Formula & Case & Method & Remark & Core-level Al 2p3/2 binding-energy shift (relative to the substrate's own line) [eV] \\
\hline
hydroxyl-terminated α-Al$_{2}$O$_{3}$(0001) at a bridging OH coverage of 15.3 nm⁻² & surface Al atom (bonded to 5 O, and to F of the adsorbate; 1.3 Å below the adsorbate-free surface's top heavy atom; one of 2 alike) beside reacted SnF4 (split into F3HOSn (with OH from the slab, on O) and F (on Al)), surface coverage 0.73 nm⁻² & HSE06 ΔSCF on r2SCAN+rVV10 geometries & its lab check passed, but had no case like this; other products may be lower & 0.45 \\